V3W2Al (P4/mmm, tetragonal)
functional: hybrid DFT (HSE06)
mean density of states in a window of roughly ±0.4 eV centred on E_F: 0.530 states/eV per atom